Relaxed structures from a DFT study of Mo on Mg's site in Mg3CdTe4 (P-43m)

They can include metastable forms and reference structures, such as a clean host or a free molecule. Learned potentials proposed many of the starting structures, and made any amorphous part.

A periodic cell (Cd6Mg17MoTe24, charge +2, net moment 2 μB), relaxed in HSE06:
48
Lattice="6.4584 -6.4584 6.4584 6.4584 -6.4584 -6.4584 6.4584 12.9167 0" pbc="T T T"
Te 11.321 -1.654 -4.812
Te 8.082 1.655 -4.785
Te 11.296 4.796 -4.785
Te 7.982 -4.758 -4.744
Mg 9.731 0.012 -3.302
Mg 9.651 6.441 -3.302
Mg 9.706 -6.49 -3.159
Mo 6.457 -3.228 -3.22
Mg 12.936 3.166 -3.229
Te 4.935 -4.757 -1.699
Te 7.988 -1.707 -1.7
Te 11.305 -4.848 -1.629
Te 14.573 -1.646 -1.633
Te 11.276 1.594 -1.641
Te 4.804 1.671 -1.62
Te 14.576 4.782 -1.623
Te 8.108 4.853 -1.644
Cd 13.041 -6.404 -0.046
Mg 9.73 -3.293 0.019
Mg 3.192 -3.171 0.017
Mg 16.149 -3.235 0.009
Cd 19.258 -0.064 -0.044
Cd 12.933 -0.021 -0.023
Mg 16.134 3.142 0
Mg 9.691 3.224 -0.047
Mg 3.245 3.31 0.002
Cd 6.454 6.465 -0.022
Cd 6.546 -6.54 0.052
Cd 6.375 0.07 0.052
Te 8.113 -4.842 1.635
Te 4.806 -1.624 1.639
Te 11.263 -1.629 1.597
Te 8.119 1.612 1.596
Te 14.517 1.647 1.646
Te 11.259 4.839 1.597
Te 8.117 8.082 1.597
Te 11.391 -8.159 1.709
Mg 6.46 -3.233 3.216
Mg 12.901 -3.174 3.23
Mg 9.706 0.003 3.217
Mg 6.511 3.207 3.226
Mg 12.866 3.242 3.225
Mg 9.674 6.45 3.217
Mg 9.672 -6.43 3.3
Te 4.827 -4.82 4.802
Te 8.097 -1.647 4.799
Te 11.269 1.634 4.828
Te 14.531 4.839 4.827

A periodic cell (Cd6Mg17MoTe24, charge +1, net moment 3 μB), relaxed in HSE06 with forces of up to 0.12 eV/Å left:
48
Lattice="6.4584 -6.4584 6.4584 6.4584 -6.4584 -6.4584 6.4584 12.9167 0" pbc="T T T"
Cd 6.42 -6.408 -6.387
Te 8.107 1.619 -4.795
Te 11.277 4.837 -4.791
Te 8.19 -4.813 -4.722
Mo 6.461 -3.247 -3.349
Mg 9.733 -0.03 -3.276
Mg 9.646 6.482 -3.272
Mg 9.793 -6.524 -3.164
Mg 12.914 3.208 -3.229
Te 8.065 -1.783 -1.754
Te 4.839 -4.677 -1.739
Te 11.277 -11.253 -1.597
Te 8.087 -8.086 -1.639
Te 11.36 -4.882 -1.592
Te 14.573 -1.648 -1.637
Te 4.837 1.625 -1.645
Te 11.273 1.604 -1.643
Te 8.107 4.841 -1.647
Cd 6.452 -6.417 -0.065
Cd 6.463 -0.049 -0.065
Mg 9.732 -3.297 -0.01
Mg 3.175 -3.162 0
Mg 16.154 -3.233 0.014
Cd 12.912 -0.03 -0.021
Mg 9.69 3.224 -0.021
Mg 16.083 3.205 0.014
Mg 3.306 3.255 0.004
Cd 6.476 6.475 -0.019
Cd 12.965 -6.518 0.075
Te 8.064 -4.812 1.605
Te 4.854 -1.653 1.61
Te 11.264 -1.652 1.615
Te 8.107 1.571 1.577
Te 14.486 1.648 1.641
Te 4.896 4.802 1.644
Te 11.27 4.879 1.577
Te 8.111 8.103 1.624
Te 11.205 -8.109 1.755
Mg 6.46 -3.233 3.241
Mg 12.923 -3.213 3.22
Mg 9.686 -0.018 3.235
Mg 6.519 3.173 3.225
Mg 12.859 3.274 3.22
Mg 9.696 6.471 3.238
Mg 9.586 -6.396 3.294
Te 11.272 1.635 4.822
Te 8.103 -1.667 4.857
Te 14.474 4.872 4.858

A periodic cell (Cd6Mg17MoTe24, net moment 2 μB), relaxed in HSE06:
48
Lattice="6.4584 -6.4584 6.4584 6.4584 -6.4584 -6.4584 6.4584 12.9167 0" pbc="T T T"
Cd 6.465 -6.414 -6.393
Te 8.104 1.625 -4.814
Te 11.277 4.832 -4.81
Te 8.18 -4.859 -4.737
Mo 6.458 -3.243 -3.347
Mg 9.711 -0.017 -3.254
Mg 9.774 -6.521 -3.187
Mg 12.923 3.229 -3.232
Mg 9.664 6.473 -3.248
Te 4.84 -4.749 -1.74
Te 8.082 -1.721 -1.746
Te 11.281 -11.258 -1.59
Te 8.09 -8.09 -1.628
Te 11.336 -4.85 -1.617
Te 14.564 -1.641 -1.635
Te 4.831 1.625 -1.63
Te 11.284 1.622 -1.643
Te 8.099 4.822 -1.643
Cd 6.417 -6.412 -0.067
Cd 6.503 -0.057 -0.074
Mg 9.69 -3.264 -0.033
Mg 3.227 -3.205 -0.034
Mg 16.152 -3.232 0.011
Cd 12.903 -0.026 -0.009
Mg 3.267 3.225 0.023
Mg 9.692 3.223 -0.005
Mg 16.111 3.239 0.035
Cd 6.486 6.47 -0.01
Cd 12.904 -6.507 0.07
Te 8.059 -4.811 1.609
Te 4.862 -1.656 1.604
Te 11.262 -1.657 1.624
Te 8.104 1.591 1.604
Te 14.506 1.635 1.638
Te 4.875 4.821 1.632
Te 11.274 4.856 1.61
Te 8.117 8.107 1.626
Te 11.21 -8.07 1.728
Mg 6.46 -3.231 3.241
Mg 12.914 -3.238 3.224
Mg 9.681 -0.021 3.243
Mg 6.495 3.199 3.219
Mg 12.885 3.253 3.226
Mg 9.701 6.475 3.246
Mg 9.609 -6.408 3.267
Te 11.28 1.629 4.826
Te 14.501 4.847 4.845
Te 8.093 -1.656 4.863

A periodic cell (Cd6Mg17MoTe24, net moment 4 μB), relaxed in HSE06:
48
Lattice="6.4584 -6.4584 6.4584 6.4584 -6.4584 -6.4584 6.4584 12.9167 0" pbc="T T T"
Cd 6.462 -6.438 -6.396
Te 8.103 1.642 -4.82
Te 11.276 4.81 -4.818
Te 8.181 -4.904 -4.733
Mo 6.461 -3.236 -3.313
Mg 9.753 0.038 -3.265
Mg 9.627 6.415 -3.264
Mg 9.785 -6.545 -3.19
Mg 12.939 3.236 -3.235
Te 8.143 -1.614 -1.753
Te 11.234 8.065 -1.748
Te 11.288 -11.261 -1.582
Te 8.108 -8.101 -1.616
Te 11.325 -4.851 -1.619
Te 14.561 -1.635 -1.641
Te 4.815 1.637 -1.616
Te 11.309 1.654 -1.634
Te 8.073 4.794 -1.636
Mg 3.241 -3.225 -0.053
Mg 9.678 -3.239 -0.055
Cd 6.498 -0.036 -0.069
Cd 12.883 6.484 -0.067
Mg 16.15 -3.233 -0.006
Cd 12.901 -0.024 -0.009
Mg 9.691 3.224 0.001
Cd 6.483 6.469 -0.008
Cd 12.918 -6.487 0.064
Mg 3.248 3.218 0.055
Mg 16.132 3.235 0.059
Te 8.05 -4.796 1.587
Te 4.872 -1.669 1.587
Te 11.257 -1.658 1.619
Te 8.106 1.594 1.615
Te 14.507 1.628 1.638
Te 4.872 4.823 1.638
Te 11.272 4.857 1.616
Te 8.121 8.11 1.621
Te 11.202 -8.02 1.731
Mg 6.461 -3.232 3.245
Mg 12.898 -3.242 3.221
Mg 9.679 -0.029 3.245
Mg 6.491 3.2 3.222
Mg 12.887 3.25 3.223
Mg 9.701 6.483 3.247
Mg 9.595 -6.377 3.271
Te 11.279 1.625 4.82
Te 14.511 4.843 4.837
Te 8.092 -1.66 4.874

A periodic cell (Cd6Mg17MoTe24, charge -1, net moment 5 μB), relaxed in HSE06:
48
Lattice="6.4584 -6.4584 6.4584 6.4584 -6.4584 -6.4584 6.4584 12.9167 0" pbc="T T T"
Te 8.124 -4.853 -4.883
Te 11.278 -1.606 -4.838
Te 11.298 4.835 -4.849
Mg 9.675 -6.436 -3.258
Mo 6.471 -3.221 -3.23
Mg 12.911 -3.186 -3.235
Mg 9.672 0.018 -3.225
Mg 12.925 3.254 -3.239
Mg 9.72 6.466 -3.224
Te 11.263 -4.774 -1.67
Te 8.1 -8.085 -1.644
Te 8.126 -1.567 -1.597
Te 14.562 -1.611 -1.635
Te 4.832 1.65 -1.643
Te 11.292 1.658 -1.64
Te 8.103 4.819 -1.645
Te 11.266 8.05 -1.596
Mg 9.713 -9.662 -0.008
Cd 12.873 -6.432 -0.037
Mg 3.266 -3.236 -0.011
Mg 9.667 -3.198 -0.011
Mg 16.156 -3.219 -0.005
Cd 0.059 -0.01 -0.04
Cd 6.478 0.022 0.002
Cd 12.917 0.018 -0.003
Mg 3.221 3.23 -0.007
Mg 9.697 3.241 0.006
Cd 6.481 6.459 -0.004
Cd 12.913 6.457 -0.002
Te 11.269 -8.045 1.58
Te 8.095 -4.814 1.629
Te 14.55 -4.813 1.607
Te 4.835 -1.622 1.633
Te 11.296 -1.622 1.635
Te 14.575 1.631 1.619
Te 8.098 8.103 1.634
Te 8.101 1.672 1.656
Te 11.291 4.812 1.655
Mg 9.715 -6.455 3.199
Mg 6.468 -3.218 3.218
Mg 12.925 -3.233 3.22
Mg 9.69 0.007 3.222
Mg 12.938 3.209 3.22
Mg 9.704 6.477 3.224
Te 8.13 -8.121 4.785
Te 4.841 -4.822 4.817
Te 8.095 -1.612 4.814
Te 11.293 1.632 4.823

A periodic cell (Cd6Mg17MoTe24, charge +4), relaxed in HSE06:
48
Lattice="6.4584 -6.4584 6.4584 6.4584 -6.4584 -6.4584 6.4584 12.9167 0" pbc="T T T"
Te 11.328 -1.69 -4.789
Te 7.898 -4.702 -4.681
Te 8.07 1.657 -4.743
Te 11.311 4.797 -4.742
Mg 9.822 0.073 -3.352
Mg 9.56 6.382 -3.351
Mo 6.457 -3.227 -3.216
Mg 12.94 3.127 -3.226
Mg 9.789 -6.558 -3.121
Te 5.004 -4.702 -1.752
Te 7.914 -1.759 -1.753
Te 11.312 -4.818 -1.671
Te 4.814 1.669 -1.652
Te 14.568 4.787 -1.652
Te 14.6 -1.638 -1.601
Te 11.294 1.592 -1.618
Te 8.088 4.857 -1.623
Cd 13.146 -6.28 -0.149
Mg 16.072 3.085 -0.066
Mg 9.688 3.224 -0.07
Mg 3.313 3.368 -0.065
Mg 16.151 -3.233 0.037
Cd 12.958 -0.015 -0.02
Cd 6.43 6.46 -0.017
Mg 9.819 -3.316 0.064
Mg 9.558 9.773 0.064
Cd 6.31 0.189 0.152
Cd 13.068 6.259 0.152
Te 8.108 -4.82 1.595
Te 4.814 -1.649 1.603
Te 11.273 -1.597 1.598
Te 8.161 1.615 1.606
Te 11.214 4.837 1.604
Te 8.105 8.053 1.6
Te 14.513 1.684 1.666
Te 11.475 -8.214 1.768
Mg 6.463 -3.236 3.196
Mg 12.896 -3.132 3.228
Mg 9.714 -0.004 3.237
Mg 6.578 3.229 3.229
Mg 12.795 3.215 3.222
Mg 9.665 6.458 3.236
Mg 9.593 -6.364 3.339
Te 4.848 -4.804 4.796
Te 8.077 -1.665 4.796
Te 14.522 4.804 4.777
Te 11.242 1.625 4.861
Cd 12.697 6.265 6.304

A periodic cell (Cd6Mg17MoTe24, charge +3, net moment 1 μB), relaxed in HSE06:
48
Lattice="6.4584 -6.4584 6.4584 6.4584 -6.4584 -6.4584 6.4584 12.9167 0" pbc="T T T"
Te 11.318 -1.667 -4.796
Te 8.07 1.663 -4.769
Te 11.31 4.789 -4.767
Te 7.972 -4.703 -4.698
Mg 9.759 0.044 -3.323
Mg 9.621 6.409 -3.323
Mo 6.457 -3.226 -3.214
Mg 12.939 3.139 -3.224
Mg 9.726 -6.526 -3.143
Te 4.94 -4.707 -1.738
Te 7.98 -1.753 -1.734
Te 11.295 -4.837 -1.65
Te 14.586 -1.643 -1.621
Te 11.285 1.586 -1.629
Te 4.802 1.686 -1.628
Te 14.577 4.768 -1.632
Te 8.097 4.861 -1.634
Cd 13.09 -6.336 -0.1
Mg 9.689 3.224 -0.069
Mg 9.757 -3.306 0.039
Mg 3.164 -3.158 0.038
Mg 16.151 -3.234 0.02
Cd 12.947 -0.023 -0.017
Mg 16.125 3.11 -0.023
Mg 3.257 3.343 -0.019
Cd 6.441 6.468 -0.015
Cd 6.335 0.139 0.102
Cd 13.043 6.309 0.098
Te 8.108 -4.841 1.62
Te 4.813 -1.628 1.627
Te 11.264 -1.62 1.594
Te 8.144 1.614 1.597
Te 11.233 4.838 1.593
Te 8.115 8.073 1.596
Te 14.523 1.661 1.659
Te 11.402 -8.211 1.752
Mg 6.464 -3.234 3.204
Mg 12.897 -3.148 3.232
Mg 9.713 -0.002 3.224
Mg 6.54 3.215 3.227
Mg 12.835 3.232 3.221
Mg 9.669 6.455 3.223
Mg 9.652 -6.397 3.316
Te 4.844 -4.819 4.795
Te 8.082 -1.647 4.794
Te 11.257 1.632 4.841
Te 14.538 4.825 4.802
Cd 12.751 6.322 6.357

A periodic cell (Cd6Mg17MoTe24), relaxed in HSE06:
48
Lattice="6.4584 -6.4584 6.4584 6.4584 -6.4584 -6.4584 6.4584 12.9167 0" pbc="T T T"
Cd 6.47 -6.43 -6.447
Te 8.058 -4.757 -4.778
Te 11.307 -1.616 -4.838
Te 8.092 1.653 -4.828
Te 11.305 4.826 -4.824
Mg 9.689 0.005 -3.259
Mg 9.712 6.478 -3.257
Mg 9.681 -6.448 -3.213
Mo 6.472 -3.205 -3.246
Mg 12.937 3.221 -3.236
Te 4.886 -4.747 -1.704
Te 8.054 -1.676 -1.697
Te 8.121 4.848 -1.654
Te 8.105 -8.099 -1.625
Te 11.292 -4.819 -1.633
Te 14.565 -1.635 -1.648
Te 11.282 1.625 -1.648
Te 4.828 1.66 -1.624
Mg 9.704 -9.697 0.006
Cd 12.921 -6.46 0.001
Cd 6.457 -6.433 -0.031
Mg 3.249 -3.198 -0.012
Mg 9.68 -3.239 -0.004
Mg 16.158 -3.219 0
Cd 6.469 -0.008 -0.023
Cd 12.924 -0.003 -0.017
Mg 9.698 3.237 -0.017
Mg 3.229 3.265 -0.003
Cd 6.478 6.477 -0.024
Te 8.099 -4.83 1.636
Te 4.823 -1.609 1.637
Te 11.276 -1.625 1.615
Te 8.1 1.638 1.609
Te 14.545 1.638 1.627
Te 11.287 4.841 1.612
Te 8.121 8.101 1.61
Te 11.333 -8.125 1.68
Mg 9.704 -6.444 3.246
Mg 6.463 -3.219 3.221
Mg 12.919 -3.205 3.223
Mg 9.695 0.017 3.213
Mg 6.468 3.228 3.216
Mg 12.922 3.255 3.218
Mg 9.697 6.464 3.219
Te 8.094 -8.071 4.827
Te 4.832 -4.818 4.814
Te 8.099 -1.616 4.806
Te 11.29 1.651 4.81

A periodic cell (Cd6Mg17MoTe24, net moment 4 μB), relaxed in HSE06:
48
Lattice="6.4584 -6.4584 6.4584 6.4584 -6.4584 -6.4584 6.4584 12.9167 0" pbc="T T T"
Cd 6.48 -6.434 -6.413
Te 11.318 -1.614 -4.83
Te 8.098 1.67 -4.839
Te 11.295 4.808 -4.838
Te 8.151 -4.872 -4.72
Mg 9.761 0.084 -3.28
Mg 9.633 6.398 -3.284
Mg 9.778 -6.522 -3.211
Mo 6.468 -3.216 -3.24
Mg 12.964 3.249 -3.242
Te 8.15 -1.562 -1.754
Te 11.243 8.049 -1.759
Te 14.562 -1.617 -1.654
Te 11.306 -11.257 -1.597
Te 8.139 -8.1 -1.618
Te 11.314 -4.83 -1.628
Te 4.798 1.665 -1.616
Te 11.323 1.681 -1.637
Te 8.074 4.798 -1.639
Cd 6.449 -6.436 -0.07
Mg 3.257 -3.229 -0.069
Mg 9.675 -3.202 -0.068
Cd 6.487 0.003 -0.063
Cd 12.912 -6.467 0.048
Mg 16.156 -3.22 -0.029
Cd 12.914 -0.002 -0.016
Mg 9.697 3.24 0.002
Cd 6.482 6.476 -0.017
Mg 9.717 -9.673 0.062
Mg 3.217 3.237 0.061
Te 8.061 -4.777 1.573
Te 4.872 -1.657 1.574
Te 11.261 -1.63 1.609
Te 8.102 1.623 1.62
Te 14.532 1.636 1.627
Te 11.291 4.863 1.615
Te 8.132 8.112 1.606
Te 11.24 -8.024 1.744
Mg 9.613 -6.367 3.249
Mg 6.465 -3.219 3.23
Mg 12.889 -3.228 3.215
Mg 9.68 -0.009 3.237
Mg 6.475 3.228 3.22
Mg 12.913 3.253 3.214
Mg 9.712 6.491 3.235
Te 8.076 -8.066 4.824
Te 11.293 1.637 4.806
Te 8.086 -1.639 4.86

A periodic cell (Cd6Mg17MoTe24, charge +4), relaxed in DD-RSH-CAM:
48
Lattice="6.4584 -6.4584 6.4584 6.4584 -6.4584 -6.4584 6.4584 12.9167 0" pbc="T T T"
Te 11.321 -1.689 -4.784
Te 7.895 -4.69 -4.668
Te 8.074 1.664 -4.741
Te 11.308 4.79 -4.74
Mg 9.824 0.082 -3.358
Mg 9.559 6.374 -3.358
Mo 6.456 -3.228 -3.215
Mg 12.939 3.128 -3.224
Mg 9.79 -6.563 -3.111
Te 5.01 -4.687 -1.766
Te 7.91 -1.773 -1.765
Te 11.307 -4.81 -1.678
Te 4.809 1.676 -1.652
Te 14.573 4.78 -1.651
Te 14.605 -1.639 -1.606
Te 11.287 1.598 -1.623
Te 8.096 4.853 -1.627
Cd 13.149 -6.275 -0.155
Mg 16.071 3.075 -0.07
Mg 9.688 3.225 -0.069
Mg 3.314 3.378 -0.07
Mg 16.151 -3.233 0.036
Cd 12.954 -0.016 -0.02
Cd 6.432 6.461 -0.017
Mg 9.821 -3.325 0.07
Mg 9.557 9.778 0.069
Cd 6.306 0.195 0.158
Cd 13.07 6.253 0.157
Te 8.113 -4.821 1.604
Te 4.809 -1.649 1.61
Te 11.268 -1.605 1.603
Te 8.164 1.624 1.613
Te 11.213 4.827 1.611
Te 8.108 8.06 1.604
Te 14.518 1.683 1.67
Te 11.476 -8.226 1.781
Mg 6.463 -3.236 3.194
Mg 12.899 -3.133 3.231
Mg 9.714 -0.003 3.232
Mg 6.578 3.236 3.228
Mg 12.797 3.21 3.223
Mg 9.665 6.457 3.23
Mg 9.593 -6.362 3.348
Te 4.844 -4.803 4.787
Te 8.08 -1.667 4.785
Te 14.528 4.798 4.773
Te 11.237 1.627 4.856
Cd 12.691 6.259 6.298

A periodic cell (Cd6Mg17MoTe24, charge +3, net moment 1 μB), relaxed in DD-RSH-CAM:
48
Lattice="6.4584 -6.4584 6.4584 6.4584 -6.4584 -6.4584 6.4584 12.9167 0" pbc="T T T"
Te 11.306 -1.672 -4.79
Te 8.073 1.668 -4.768
Te 11.308 4.785 -4.766
Te 7.985 -4.7 -4.689
Mg 9.756 0.047 -3.32
Mg 9.623 6.405 -3.321
Mo 6.458 -3.226 -3.214
Mg 12.939 3.141 -3.223
Mg 9.726 -6.53 -3.14
Te 11.288 -4.829 -1.654
Te 4.927 -4.705 -1.745
Te 7.992 -1.754 -1.74
Te 14.59 -1.647 -1.626
Te 11.281 1.592 -1.632
Te 4.799 1.69 -1.629
Te 14.58 4.763 -1.632
Te 8.1 4.855 -1.637
Cd 13.085 -6.338 -0.099
Mg 9.688 3.224 -0.066
Mg 9.753 -3.305 0.042
Mg 3.167 -3.159 0.041
Mg 16.151 -3.233 0.018
Cd 12.946 -0.023 -0.017
Mg 16.128 3.109 -0.029
Mg 3.254 3.344 -0.025
Cd 6.44 6.467 -0.015
Cd 6.341 0.133 0.097
Cd 13.038 6.316 0.094
Te 8.111 -4.838 1.627
Te 4.809 -1.631 1.632
Te 11.262 -1.624 1.599
Te 8.145 1.62 1.601
Te 11.232 4.832 1.598
Te 8.118 8.077 1.6
Te 14.535 1.667 1.664
Te 11.39 -8.214 1.761
Mg 6.463 -3.234 3.203
Mg 12.897 -3.15 3.233
Mg 9.712 0 3.221
Mg 6.537 3.217 3.225
Mg 12.838 3.231 3.221
Mg 9.669 6.454 3.22
Mg 9.654 -6.393 3.319
Te 4.842 -4.818 4.789
Te 8.084 -1.648 4.788
Te 11.252 1.635 4.835
Te 14.546 4.819 4.798
Cd 12.757 6.324 6.357

A periodic cell (Cd6Mg17MoTe24, charge +2, net moment 2 μB), relaxed in DD-RSH-CAM with forces of up to 0.19 eV/Å left:
48
Lattice="6.4584 -6.4584 6.4584 6.4584 -6.4584 -6.4584 6.4584 12.9167 0" pbc="T T T"
Te 11.313 -1.66 -4.808
Te 8.085 1.656 -4.783
Te 11.293 4.795 -4.783
Te 7.981 -4.745 -4.731
Mg 9.728 0.011 -3.301
Mg 9.653 6.443 -3.301
Mg 9.705 -6.488 -3.159
Mo 6.457 -3.228 -3.22
Mg 12.936 3.169 -3.228
Te 4.936 -4.742 -1.714
Te 7.987 -1.722 -1.714
Te 11.301 -4.843 -1.632
Te 14.576 -1.651 -1.636
Te 11.272 1.598 -1.646
Te 4.8 1.675 -1.622
Te 8.112 4.848 -1.649
Te 14.581 4.779 -1.625
Cd 6.543 -6.535 0.047
Cd 13.038 -6.408 -0.042
Mg 9.727 -3.293 0.018
Mg 3.195 -3.172 0.015
Mg 16.149 -3.235 0.011
Cd 19.262 -0.06 -0.04
Cd 12.934 -0.02 -0.022
Cd 6.378 0.065 0.046
Mg 16.137 3.144 0.001
Mg 9.691 3.223 -0.045
Mg 3.242 3.309 0.003
Cd 6.454 6.464 -0.021
Te 8.117 -4.84 1.639
Te 4.801 -1.626 1.643
Te 11.259 -1.636 1.6
Te 8.118 1.616 1.599
Te 11.259 4.836 1.601
Te 8.122 8.089 1.601
Te 11.393 -8.172 1.723
Te 14.525 1.653 1.65
Mg 6.461 -3.233 3.216
Mg 12.901 -3.176 3.229
Mg 9.705 0.002 3.216
Mg 6.51 3.208 3.226
Mg 12.866 3.241 3.226
Mg 9.674 6.45 3.217
Mg 9.674 -6.431 3.299
Te 4.823 -4.816 4.798
Te 8.1 -1.65 4.796
Te 11.264 1.637 4.825
Te 14.537 4.836 4.822

A periodic cell (Cd6Mg17MoTe24, charge +1, net moment 3 μB), relaxed in DD-RSH-CAM:
48
Lattice="6.4584 -6.4584 6.4584 6.4584 -6.4584 -6.4584 6.4584 12.9167 0" pbc="T T T"
Cd 6.42 -6.411 -6.39
Te 8.112 1.623 -4.793
Te 11.272 4.833 -4.788
Te 8.212 -4.827 -4.726
Mo 6.461 -3.248 -3.36
Mg 9.734 -0.027 -3.276
Mg 9.644 6.479 -3.272
Mg 9.8 -6.53 -3.16
Mg 12.913 3.208 -3.229
Te 8.074 -1.781 -1.751
Te 4.828 -4.678 -1.735
Te 11.272 -11.249 -1.602
Te 8.091 -8.092 -1.643
Te 11.358 -4.875 -1.596
Te 14.576 -1.653 -1.641
Te 4.836 1.631 -1.649
Te 11.27 1.609 -1.646
Te 8.109 4.836 -1.649
Cd 6.452 -6.42 -0.062
Cd 6.463 -0.046 -0.061
Mg 9.734 -3.298 -0.007
Mg 3.173 -3.161 0.003
Mg 16.154 -3.233 0.014
Cd 12.912 -0.031 -0.021
Mg 9.689 3.224 -0.02
Mg 16.08 3.204 0.012
Mg 3.309 3.256 0.002
Cd 6.475 6.475 -0.019
Cd 12.966 -6.515 0.073
Te 8.066 -4.807 1.609
Te 4.852 -1.659 1.613
Te 11.261 -1.655 1.619
Te 8.111 1.577 1.582
Te 14.491 1.651 1.645
Te 4.892 4.799 1.648
Te 11.265 4.874 1.582
Te 8.114 8.107 1.629
Te 11.184 -8.097 1.753
Mg 6.46 -3.233 3.242
Mg 12.923 -3.213 3.218
Mg 9.686 -0.017 3.235
Mg 6.52 3.174 3.224
Mg 12.858 3.272 3.221
Mg 9.695 6.469 3.238
Mg 9.581 -6.389 3.298
Te 11.268 1.638 4.818
Te 8.108 -1.671 4.853
Te 14.478 4.867 4.853

A periodic cell (Cd6Mg17MoTe24, net moment 2 μB), relaxed in DD-RSH-CAM:
48
Lattice="6.4584 -6.4584 6.4584 6.4584 -6.4584 -6.4584 6.4584 12.9167 0" pbc="T T T"
Cd 6.462 -6.419 -6.397
Te 8.109 1.632 -4.811
Te 11.271 4.826 -4.807
Te 8.203 -4.876 -4.745
Mo 6.459 -3.242 -3.359
Mg 9.716 -0.01 -3.255
Mg 9.781 -6.528 -3.181
Mg 12.921 3.229 -3.232
Mg 9.657 6.466 -3.247
Te 4.821 -4.772 -1.726
Te 8.106 -1.707 -1.739
Te 11.275 -11.254 -1.595
Te 11.334 -4.843 -1.622
Te 14.567 -1.645 -1.639
Te 4.829 1.631 -1.633
Te 11.283 1.629 -1.645
Te 8.098 4.814 -1.644
Te 14.551 4.82 -1.633
Cd 6.419 -6.42 -0.059
Cd 6.504 -0.053 -0.071
Mg 9.693 -3.263 -0.029
Mg 3.224 -3.209 -0.031
Mg 16.152 -3.232 0.009
Cd 12.902 -0.026 -0.01
Mg 3.27 3.228 0.022
Mg 9.692 3.223 -0.005
Mg 16.107 3.238 0.034
Cd 6.486 6.47 -0.011
Cd 12.91 -6.498 0.063
Te 8.061 -4.804 1.613
Te 4.859 -1.662 1.607
Te 11.261 -1.659 1.63
Te 8.109 1.597 1.608
Te 14.508 1.637 1.642
Te 4.872 4.818 1.636
Te 11.267 4.849 1.617
Te 8.118 8.109 1.632
Te 11.187 -8.044 1.709
Mg 6.459 -3.23 3.243
Mg 12.915 -3.237 3.223
Mg 9.682 -0.02 3.242
Mg 6.496 3.2 3.218
Mg 12.884 3.252 3.227
Mg 9.699 6.474 3.246
Mg 9.603 -6.4 3.269
Te 11.275 1.632 4.823
Te 14.506 4.842 4.841
Te 8.099 -1.658 4.858

A periodic cell (Cd6Mg17MoTe24, net moment 4 μB), relaxed in DD-RSH-CAM:
48
Lattice="6.4584 -6.4584 6.4584 6.4584 -6.4584 -6.4584 6.4584 12.9167 0" pbc="T T T"
Cd 6.464 -6.441 -6.397
Te 11.326 -1.638 -4.818
Te 8.109 1.648 -4.818
Te 11.272 4.806 -4.816
Te 8.196 -4.91 -4.735
Mo 6.459 -3.234 -3.317
Mg 9.759 0.045 -3.266
Mg 9.621 6.408 -3.262
Mg 9.79 -6.55 -3.189
Mg 12.938 3.238 -3.236
Te 8.159 -1.607 -1.754
Te 11.218 8.054 -1.744
Te 11.284 -11.257 -1.583
Te 8.111 -8.105 -1.621
Te 11.321 -4.843 -1.626
Te 14.565 -1.638 -1.646
Te 4.812 1.64 -1.621
Te 11.308 1.662 -1.636
Te 8.074 4.785 -1.638
Mg 3.24 -3.23 -0.052
Mg 9.679 -3.236 -0.055
Cd 6.498 -0.036 -0.067
Cd 12.883 6.481 -0.062
Mg 16.15 -3.232 -0.009
Cd 12.902 -0.023 -0.009
Mg 9.691 3.224 0.003
Cd 6.483 6.469 -0.008
Cd 12.919 -6.481 0.059
Mg 3.251 3.216 0.054
Mg 16.129 3.238 0.058
Te 8.052 -4.788 1.59
Te 4.869 -1.677 1.59
Te 11.254 -1.661 1.624
Te 8.109 1.598 1.621
Te 14.512 1.631 1.642
Te 11.268 4.851 1.625
Te 8.123 8.113 1.627
Te 11.186 -8.01 1.724
Mg 6.46 -3.232 3.247
Mg 12.897 -3.244 3.22
Mg 9.679 -0.03 3.246
Mg 6.491 3.203 3.22
Mg 12.888 3.247 3.224
Mg 9.701 6.484 3.248
Mg 9.59 -6.373 3.271
Te 11.275 1.628 4.815
Te 14.517 4.836 4.833
Te 8.096 -1.665 4.871

A periodic cell (Cd6Mg17MoTe24, charge -1, net moment 5 μB), relaxed in DD-RSH-CAM:
48
Lattice="6.4584 -6.4584 6.4584 6.4584 -6.4584 -6.4584 6.4584 12.9167 0" pbc="T T T"
Te 8.142 -4.854 -4.885
Te 8.099 1.645 -4.851
Te 11.293 4.835 -4.85
Te 11.27 -1.609 -4.837
Mg 9.68 -6.436 -3.261
Mo 6.468 -3.22 -3.228
Mg 12.905 -3.187 -3.237
Mg 9.675 0.019 -3.221
Mg 6.469 3.22 -3.24
Mg 12.921 3.26 -3.239
Mg 9.717 6.464 -3.221
Te 8.103 -8.086 -1.653
Te 11.263 -4.772 -1.67
Te 4.834 1.65 -1.65
Te 8.146 -1.564 -1.595
Te 14.562 -1.619 -1.642
Te 11.292 1.668 -1.646
Te 8.101 4.811 -1.649
Te 11.247 8.046 -1.593
Mg 9.712 -9.657 -0.009
Cd 6.456 -6.454 -0.005
Cd 12.874 -6.437 -0.032
Mg 3.263 -3.239 -0.008
Mg 9.67 -3.195 -0.009
Mg 16.155 -3.219 -0.006
Cd 0.061 -0.003 -0.033
Cd 6.48 0.016 -0.004
Cd 12.916 0.017 -0.005
Mg 3.223 3.224 -0.009
Mg 9.696 3.24 0.005
Cd 6.48 6.459 -0.005
Te 11.251 -8.04 1.577
Te 8.098 -4.806 1.635
Te 4.836 -1.628 1.637
Te 11.297 -1.628 1.644
Te 14.581 1.633 1.622
Te 8.095 8.11 1.644
Te 8.098 1.678 1.659
Te 11.292 4.805 1.66
Mg 9.713 -6.454 3.196
Mg 6.467 -3.218 3.22
Mg 9.689 0.009 3.221
Mg 12.944 3.209 3.221
Mg 9.703 6.475 3.222
Te 8.132 -8.122 4.785
Te 4.835 -4.819 4.814
Te 8.1 -1.616 4.813
Te 11.29 1.638 4.818
